## Rh(PF$_{3}$)$_{4}$* on the Si-terminated RhSi(011) surface (MnP structure type, axes b < a < c)
rev-vdW-DF2 results
remark: some starts fell apart, so it may be short-lived
net Bader charge on the adsorbate: -0.53 e
work function change on adsorption (one adsorbate per 1.58 nm²): 0.26 eV
highest harmonic wavenumber of the adsorbate: 877 cm-1

## W at the (20$\bar{2}$1)[1$\bar{2}$10] symmetric tilt boundary in hexagonal close-packed Ru, solute coverage 1.39 atoms/nm²
DFT (r2SCAN) results
remark: this method missed its lab check
segregation energy from its most stable site in bulk Ru (negative if bound) (most stable site): -0.20 eV

## a-HfO$_{2}$ slab with 6.7 surface OH per nm², tetrakis(dimethylamido)hafnium adsorbed on a full inhibitor layer of acetic acid (bound by AcOH + OH* → C2H3O2* + H2O; 6.7 per nm²), 1.19 nm² supercell
transition-state theory on optB88-vdW//r²SCAN+rVV10 results
remark: not checked against measurements; one patch of a glass that a learned potential made; with estimated vibrations
log10 of the rate constant of molecular desorption in s⁻¹ (150 °C): 12.9

## dissociation of adsorbed SiHBr into SiBr* and H* on Si-terminated NbSi$_{2}$(10$\bar{1}$2)
RPBE//rev-vdW-DF2 results
remark: not checked against measurements
reaction energy (each species adsorbed separately): -0.44 eV

## dissociation of adsorbed AlCl3I into adsorbed AlCl3 and I on the Al/Sc-terminated Al3Sc(111) surface
optB88-vdW//rev-vdW-DF2 results
remark: this method puts whole depositions too far uphill
reaction energy (each species adsorbed separately): -0.61 eV

## dissociation of adsorbed AlHCl2 into adsorbed AlCl2 and H on the Al/Ni-terminated NiAl(110) surface
RPBE//rev-vdW-DF2 results
activation barrier from the adsorbed reactant: 0.05 eV
energy of the transition state relative to the gas-phase reactant: -1.12 eV

## 4H-SiC, Mo on the Si site, 1×10²⁰ cm⁻³ defects of charge +2 on quasi-cubic Si sites of the 4H lattice, ignoring scattering by free carriers
HSE06 (partly with r²SCAN force constants) + T-matrix and Boltzmann transport results
remark: the same calculation in r2SCAN missed its lab check on dopants that give free carriers; the defect's scattering is probably a little low; from a small supercell, whose images affect the defect strongly
mean phonon-defect scattering rate (2 THz): 0.78 ns⁻¹
mean phonon-defect scattering rate (3 THz): 5.8 ns⁻¹
mean phonon-defect scattering rate (4 THz): 49 ns⁻¹
mean phonon-defect scattering rate (6 THz): 300 ns⁻¹
mean phonon-defect scattering rate (8 THz): 110 ns⁻¹
mean phonon-defect scattering rate (12 THz): 91 ns⁻¹

## dehydrated a-SiO$_{2}$ surface carrying free OH groups (1.4 per nm²) alongside strained, exposed Si atoms, C atom (in C7H6O; bonded to H and 2 C; one of 5 alike) of reacted benzaldehyde (inserted into a surface Si-O bond), surface coverage 0.69 nm⁻²
HSE06 ΔSCF on r²SCAN+rVV10 geometries results
remark: not checked against measurements; one small patch, and a learned potential made the glass; the surface is metastable, as it has a lower form; other products may be lower
core-level C 1s binding-energy shift (relative to C bonded to H and 2 C in gaseous benzaldehyde, 1.39 and 1.39 Å from its heavy neighbours): -0.99 eV

## a free-standing (100) film of 6 cation layers cut from monoclinic (P21/c) ZrO2, with 1 HCl taken up on each face per 28 Å² cell
r²SCAN+rVV10 results
remark: not checked against measurements
effective coordination number in cation layer 1 (counted from the surface, mean of both faces): 5.9
effective coordination number in cation layer 2 (counted from the surface, mean of both faces): 6.7
effective coordination number in cation layer 3 (counted from the surface, mean of both faces): 6.7

## cyclo[CH$_{2}$CHCHCHCHCHCHCH]_ad + O_ad → cyclo[CHCHCHCHCHCHCHCH]_ad + OH_ad on the (111) surface of Cu
rev-vdW-DF2 results
C-H distance in the transition state (breaking bond): 1.28 Å
H-O distance in the transition state (forming bond): 1.36 Å
magnitude of the transition state's imaginary frequency (rigid slab): 991 cm-1
net Bader charge on the adsorbate in the transition state: -1.16 e
zero-point correction to the forward barrier: -0.13 eV

## gaseous C2F, name: fluoroethynyl radical
binary-encounter-Bethe (BEB) theory on Hartree-Fock orbitals with an ωB97M-V threshold results
remark: not checked against measurements
electron energy at the peak of the ionization cross section: 90 eV

## hydrogen interstitial in low-density a-InGaZnO$_{4}$ with a density of 5.24 g cm⁻³, q = -1, d(H–In) = 1.80 Å, d$_{min}$(H···O) = 2.61 Å
DFT (r2SCAN) results
remark: a learned potential made the glass; this method's wavenumbers just missed their lab check
highest harmonic wavenumber of H: 1544 cm-1
Bader charge of H: -0.43 e

## the reaction MoO(CH3)Cl3* → MoOCl3* + CH3* on Mo(111)
harmonic transition-state theory on r²SCAN+rVV10//rev-vdW-DF2 results
remark: the same calculation in rev-vdW-DF2 missed its lab check on barriers; only an estimate, as no saddle converged; a reactant or product has no intact minimum; further bonds break past the saddle
log10 of the forward rate constant in s⁻¹ (200 °C): 2.9
log10 of the forward rate constant in s⁻¹ (300 °C): 4.9
log10 of the forward rate constant in s⁻¹ (400 °C): 6.4

## Si$_{3}$N$_{4}$ on polar-face GaN, Si atom (bonded to 4 N at 1.71 to 1.77 Å; 5.1 Å into the amorphous Si3N4 from the interface at the N face (000-1) of GaN) in a stack
r²SCAN ΔSCF on HSE06 geometries results
remark: atoms' shifts narrowly missed their lab check; one small model of the interface; the frozen core made Si's shifts 12% too large in test molecules
core-level Si 2p binding-energy shift (relative to the mean line inside the amorphous Si3N4): 0.01 eV

## Kr–La pair (neutral atoms, isolated), spin treatment: unrestricted, state: lowest found
scalar-relativistic r²SCAN results
expectation value of S² (0.35 Å apart): 0.76
expectation value of S² (0.4 Å apart): 3.76
expectation value of S² (0.45 Å apart): 0.75
expectation value of S² (0.5 Å apart): 0.75
expectation value of S² (0.6 Å apart): 15.77
expectation value of S² (0.7 Å apart): 0.76

## first transition state in the aqueous cleavage of the Si-C bond of SiF3-CH3 (a cluster model of a low-k organosilicate) by water, 2 further explicit waters, in pure water, associative path; at this point: Si-O forms
ωB97M-V/SMD//B3LYP-D4 results
Si-C Wiberg bond order (bond to the leaving group): 0.85
intrinsic atomic orbital charge on the central Si: 2.00 e
intrinsic atomic orbital charge on the leaving C: -0.95 e
Si-O Wiberg bond order (forming bond): 0.07

## gaseous (3-aminopropyl)triethoxysilane (APTES), N atom (bonded to 2 H and C), in the isolated-molecule limit
r²SCAN on r²SCAN+rVV10 geometries results
Bader charge of N (ground state): -1.17 e
Bader charge of N (with the core hole, counting its charge): -1.21 e

## (100)-(2×1) Si$_{0.5}$Ge$_{0.5}$ with one H on each dimer atom, etch step (*Ge)2(*SiH)GeH + H2O(g) → (*Ge)2GeH(OH) + *SiH2 (H2O breaking the Ge-Si dimer bond), 1.22 nm² surface cell
transition-state theory on ωB97M-V//r²SCAN+rVV10 results
remark: r2SCAN+rVV10 missed its lab check on barriers; one random arrangement of the alloy
log10 of the rate of crossing the barrier in s⁻¹ (from the gas at 1 Torr, per free site, 25 °C): -22.2
log10 of the rate of crossing the barrier in s⁻¹ (from the gas at 1 Torr, per free site, 250 °C): -11.4
log10 of the rate of crossing the barrier in s⁻¹ (from the gas at 1 Torr, per free site, 600 °C): -5.5
log10 of the rate constant of crossing the barrier in s⁻¹ (from the adsorbed state, 25 °C): -16.7
log10 of the rate constant of crossing the barrier in s⁻¹ (from the adsorbed state, 250 °C): -4.5

## Ag in Fm-3m, Ga-In pair (Ga on Ag's site and In on Ag's site), 108-site supercell, 4.14 Å apart, on lattice sites 4.11 Å apart, sharing 4 host neighbours
DFT (r2SCAN) results
remark: this method missed its lab check on indium's pairs in Cu and Ag; may not be converged with the k-mesh
binding energy (positive if they attract): -0.022 eV

## wurtzite GaN co-doped with Li (4.17% of cation sites) and Nb (4.17% of cation sites), single-domain, fully relaxed Ga$_{44}$Li$_{2}$Nb$_{2}$N$_{48}$ supercell, one special quasi-random structure
r²SCAN+rVV10 results
remark: not checked against measurements
elastic constant C11: 334 GPa
elastic constant C12: 131 GPa
elastic constant C13: 98 GPa
elastic constant C33: 358 GPa
elastic constant C44: 88 GPa

## Os in P6$_{3}$/mmc, one oxygen atom captured by a single vacancy, equilibrium vacancies, 1 bar O$_{2}$, compound formation excluded
DFT (r2SCAN) results
remark: not checked against measurements
log10 of the solubility in O atoms per host atom (100 °C): -36.4
log10 of the solubility in O atoms per host atom (400 °C): -22.2
log10 of the solubility in O atoms per host atom (800 °C): -15.6

## clean cobalt (0001) surface, ordered monolayer of the carboxylic acid C9H18O2 (R-COOH → RCOO* + ½ H2, R = octyl), packing density 3.81 molecules/nm², 1 per supercell
rev-vdW-DF2 results
remark: this kind of calculation missed its lab check; such tilts were far too large
tilt of the tails from the surface normal: 48 degrees

## alpha-Al$_{2}$O$_{3}$, Hf on the Al site, lowest-energy structure taken separately for each charge
hybrid DFT (HSE06) results
remark: not checked against measurements
relaxation volume (charge -1, Fermi level at the valence band top): 17.0 Å³
relaxation volume (charge -1, Fermi level at the conduction band bottom): 8.8 Å³
slope of the formation energy with tensile biaxial strain in the (001) plane (charge -1, Fermi level at the valence band top): -613 meV/%
slope of the formation energy with tensile strain under uniaxial stress along [100] (charge -1, Fermi level at the valence band top): -215 meV/%

## dissociation of adsorbed C$_{2}$H$_{6}$ into 2 adsorbed CH$_{3}$ on the Si-terminated NiSi$_{2}$(111) surface
harmonic transition-state theory on rev-vdW-DF2 results
remark: this method missed its lab check on barriers
log10 of the forward rate constant in s⁻¹ (200 °C): -9.8
log10 of the forward rate constant in s⁻¹ (300 °C): -5.9
log10 of the forward rate constant in s⁻¹ (400 °C): -3.1
log10 of the backward rate constant in s⁻¹ (300 °C, per site at unit coverages): -13.7
log10 of the reaction probability per collision from the gas (300 °C): -18.2

## HBr/Si(100) at a coverage of 5.1 HBr per nm², starting from the clean p(2×2) buckled-dimer surface, 1.18 nm² surface cell
r²SCAN+rVV10 results
remark: a rebuilt layer, which a real surface needn't reach; from a provisional projection
mean H-Si ICOHP (added H bonded to 1 Si): -6.03 eV
mean H-Si bond order ICOBI (added H bonded to 1 Si): 0.92

## H–Kr pair (neutral atoms, isolated), lowest state identified, atoms colliding head-on, vs. initial relative kinetic energy
scalar-relativistic LDA results
remark: not checked against measurements
distance of closest approach (at 1 eV): 1.622 Å
distance of closest approach (at 3 eV): 1.304 Å
distance of closest approach (at 10 eV): 0.976 Å
distance of closest approach (at 30 eV): 0.731 Å
distance of closest approach (at 100 eV): 0.4915 Å
distance of closest approach (at 300 eV): 0.3063 Å

## gas-phase reaction SnMe(NMe2)3 + H2O → Sn(NMe2)3(OH) + CH4
CCSD(T)//PBE0-D3(BJ) results
remark: not checked against measurements; the barrier from the reactants' complex may be much higher
activation enthalpy at 298 K (one step, from separated reactants): 137.0 kJ/mol

## an isolated pair of neutral B and Ag atoms, lowest electronic state found, positive if the Ag end is positive
scalar-relativistic r²SCAN results
dipole moment (0.125 Å apart): -0.74 D
dipole moment (0.15 Å apart): -0.80 D
dipole moment (0.2 Å apart): -0.03 D
dipole moment (0.25 Å apart): 0.96 D
dipole moment (0.3 Å apart): 0.53 D
dipole moment (0.35 Å apart): -0.01 D

## gas-phase reaction Fe(dmamp)3 → Fe(dmamp)2 + dmamp, dmamp: 1-dimethylamino-2-methyl-2-propoxo
a collision-limit estimate on ωB97M(2)//PBE0-D3(BJ) results
remark: not checked against measurements; a ground state's spin is unsure
log10 of an upper bound on the high-pressure rate constant in s⁻¹ (200 °C): -7.4
log10 of an upper bound on the high-pressure rate constant in s⁻¹ (300 °C): -2.3
log10 of an upper bound on the high-pressure rate constant in s⁻¹ (400 °C): 1.3

## a shorted capacitor of polar (Pca21) Hf0.5Zr0.5O2 (111) between Rh(111) electrodes, 6 cation planes thick, ordered alloy, fcc Rh strained to fit the film, abrupt single-domain model, polarization counted from cubic fluorite, polarized from bottom to top, with one O vacancy just above cation plane 5 from the bottom (by its place in the cubic fluorite), on a site that is fourfold in the bulk, one per 45 Å², neutral cell, planes counted from the interface that the polarization points away from
r²SCAN+rVV10 results
remark: not checked against measurements
density of states at the Fermi level in cation plane 1: 0.055 per eV per cation
density of states at the Fermi level in cation plane 2: 0.0033 per eV per cation
density of states at the Fermi level in cation plane 3: 0.00019 per eV per cation
density of states at the Fermi level in cation plane 4: 0.00043 per eV per cation
density of states at the Fermi level in cation plane 5: 0.0054 per eV per cation
density of states at the Fermi level in cation plane 6: 0.10 per eV per cation

## amorphous ternary oxide containing indium and gallium in a mole ratio of 3 to 1, In atom (bonded to 6 O; 2.77 Å from the defect) at interstitial H (charge -1; as a hydroxyl; nearest metals In at 2.7 Å, In at 2.7 Å, In at 2.7 Å, In at 2.8 Å and In at 2.9 Å)
LAK on r²SCAN geometries results
remark: such values missed their lab check, which had only other elements; a learned potential made the glass; it may ionize in a larger cell; metals trap two of the electrons, and in HSE06 such forms are almost never as stable as charge +1; the sign means little, as η is near 1
quadrupole coupling C_Q of ¹¹⁵In: -179 MHz

## the gas-phase dissociative electron attachment e⁻ + VOCl → VO⁻ + Cl
ωB97M-V//ωB97X-D3(BJ) results
remark: not checked against measurements
thermochemical threshold energy at 0 K: 3.39 eV